DFT results

When TlBi [P4/mmm] is calculated with LDA, the theoretical energy band gap is 0.00 eV. When CeLaRu4 [F-43m] (at 12 GPa) is calculated with PBEsol, the theoretical energy band gap is 0.00 eV. When NiFe2 [Fm-3m] is calculated with revPBE, the theoretical energy band gap is 0.00 eV. When SrPbHf2O6 [Amm2] is calculated with mBJ, the theoretical energy band gap is 4.59 eV.